Calculated properties

We ran GGA-PBEsol on MgTi3Ni4 (R-3m) and found that its softest optical mode frequency at q = 0 (negative if unstable) is 85.47 cm^-1.

We ran TM on Ni2CrS4 (I-42m) (remark: doubtful: it includes the strain energy of another functional's geometry) and found that its formation energy is -0.45 eV atom⁻¹.

We ran GGA-PBEsol on Sc3SbTe2 (No. 12) (Immm order) and found that its theoretical energy gap is 0.00 eV.

When Na2AgCuTe2 (P-6m2) is calculated with HSE, the theoretical energy gap is 1.15 eV.

When NbRh4Al (No. 216) is calculated with HSE, the bulk modulus B_0 is 239 GPa.

We ran r²SCAN on A7 P and found that its density of electronic states g(E) within roughly 0.2 eV on either side of the Fermi level is 0.139 states/eV per atom.

We ran GGA-PBEsol on ordered Hf0.5Ti0.5O2 (No. 113) (-1.6% biaxial strain in the (001) plane) (remark: without LO-TO splitting) and found that its highest phonon wavenumber at q = 0 (without LO–TO splitting) is 832 cm^-1.

When Ca2Pt2GaSn3 (No. 8) (at 0.5 GPa) is calculated with HSE12s, the density of electronic states g(E) within roughly 0.2 eV on either side of the Fermi level is 0.287 states/eV per atom.

We ran r²SCAN on NiAs-type VS and found that its density of electronic states g(E) within roughly 0.2 eV on either side of the Fermi level is 0.757 states/eV per atom and its average Fermi velocity is 3.579 10⁵ m/s.

We ran PET-OMAD-S (machine-learned potential) on Cd6LaSc (P4/mmm) (-1.6% biaxial strain in the (001) plane) and found that its average volume per atom is 22.3 A^3/atom.

We ran HSE on Nb3Ru4Ni (No. 139) (remark: doubtful: it includes the strain energy of another functional's geometry) and found that its formation energy is -0.41 eV atom⁻¹.

When Li3BiO4 (No. 217) is calculated with r²SCAN, the absorption edge at α = 10 μm⁻¹ is 2.353 eV, the reflectance at 589 nm is 17.67 %, the refractive index n (λ = 589 nm) is 2.404, the imaginary part of the refractive index at 589 nm is 0.303, the refractive index n (λ = 193 nm) is 2.631 and the imaginary part of the refractive index at 193 nm is 0.273.

When Au2Ag3 (P2/m) is calculated with SCAN (remark: doubtful: it includes the strain energy of another functional's geometry), the formation energy is -0.07 eV atom⁻¹.

We ran HSE on Cs3MnO4 (No. 121) (on the lattice of Cs3ReO4) and found that its net magnetization is 0.25 μ_B/atom.

We ran GGA-PBEsol on PbSn4S5 (No. 166) (+2.4% uniaxial strain along [0001]) and found that its unit cell dimension a is 4.048 angstrom, its cell length c is 51.21 angstrom, its volumetric mass density is 5.774 g/cc, its mean nearest-neighbour (NN) spacing is 2.885 angstrom, its d_min(Sn–first shell) is 2.873 angstrom and its distance from tin to the furthest atom in its first coordination sphere is 2.885 angstrom. In experiments on unstrained PbSn4S5 (montesite), the density is 5.66 g/cm³ (natural, massive; species status uncertain).

When ordered Hf1.5Zr0.5Ni2GaSb (No. 5) (-1.2% uniaxial strain along [001]) is calculated with GGA-PBEsol, the strain energy is 1.844 meV per atom and the tension-positive uniaxial stress is -2.753 GPa.

When Ta2C (No. 140) is calculated with r²SCAN, the formation energy is -0.20 eV atom⁻¹. In the lab, Ta2C (P-3m1) shows a formation enthalpy of -48.5 kcal/mol (298 K).

We ran PBEsol+SOC on Ca2FeIr4Ge3 (P-4m2) and found that its net magnetization is 0.31 μ_B/atom.

When NaFeO6I (No. 149) (at 5 GPa) is calculated with rMGGAC, the absorption edge at α = 10 μm⁻¹ is 2.572 eV, the reflectance at 589 nm is 17.34 %, the refractive index n (λ = 589 nm) is 2.427, the imaginary part of the refractive index at 589 nm is 0.000, the refractive index n (λ = 193 nm) is 1.514 and the imaginary part of the refractive index at 193 nm is 0.879.

When K5AgO2Se (P4/mmm) is calculated with GGA-PBEsol, the theoretical direct band gap is 1.662 eV.

We ran r²SCAN+D3(BJ) on CuS2 (No. 166) and found that its softest optical mode frequency at q = 0 (negative if unstable) is 117.0 cm^-1.

We ran PET-MAD-S 1.6 (machine-learned potential) on Sn3GeSi10 (No. 160) and found that its bulk modulus B_0 is 72 GPa.

When CdHfF6 (P4/mmm) is calculated with r²SCAN, the formation energy is -3.25 eV atom⁻¹.

We ran GGA-PBEsol on Pt3PdCo4 (No. 99) (remark: without LO-TO splitting) and found that its highest phonon wavenumber at q = 0 (without LO–TO splitting) is 274 cm^-1.